tetragonal La<sub>2</sub>Rh<sub>4</sub>AuAs<sub>3</sub> (space group P-4m2, tetragonal) by r2SCAN meta-GGA => unscreened Drude plasma energy 3.23 eV, lowest of the three principal unscreened plasma energies 2.69 eV, energy of the lowest-lying plasmon 13.81 eV, opaque-surface solar absorptance α<sub>sol</sub> 47 %, T<sub>lum</sub> (film thickness 10 nm) 27 %, spectral extent of optical hyperbolicity 0.00 eV
orthorhombic Sc<sub>5</sub>Zr<sub>3</sub> (space group Pmn2<sub>1</sub>, orthorhombic) by r2SCAN meta-GGA => largest sphere-integrated spin magnetic moment 0.15 Bohr magnetons, energy difference E<sub>non</sub>-AM − E<sub>AM</sub> between the most stable non-altermagnetic and altermagnetic orders -2.0 meV per magnetic atom
rhombohedral Sr<sub>7</sub>ZrSi<sub>6</sub>O<sub>21</sub> (space group R-3, rhombohedral) by r2SCAN meta-GGA => shear modulus 43.1 GPa, E 111 GPa, Poisson's ratio ν 0.29, density ρ 3.95 g cm⁻³, bulk modulus under hydrostatic loading 88.4 GPa, universal elastic anisotropy index 0.30
orthorhombic NaB<sub>3</sub>O<sub>5</sub> (space group Pna2<sub>1</sub>, orthorhombic) by r2SCAN meta-GGA => distance to the convex hull 5 meV per atom, cohesive energy 6.31 eV/atom, density ρ 2.57 g cm⁻³; vs measured: (Na2O)0.25(B2O3)0.75 (alloy, amorphous): density 2.266 g/cm³ (annealed glass, batch composition, Archimedes in kerosene)
tetragonal Ca<sub>5</sub>In<sub>4</sub>Sb<sub>5</sub> (space group P4nc, tetragonal) by r²SCAN+rVV10 => DOS(E<sub>F</sub>) (with SOC) 0.55 per eV per atom
CaPb2UO6 (space group P21/c) by r2SCAN meta-GGA => K<sub>0</sub> 54 GPa
monoclinic NpHI<sub>2</sub> (space group Cm, monoclinic) by r²SCAN+rVV10 => magnitude of the Np spin magnetic moment with spin-orbit coupling 3.26 Bohr magnetons
tetragonal Re<sub>2</sub>Al (space group I4/mmm, tetragonal) by r2SCAN meta-GGA => mean atoms-in-molecules (AIM) basin volume for Re 18.9 Å^3, mean atoms-in-molecules (AIM) basin volume for Al 4.9 Å^3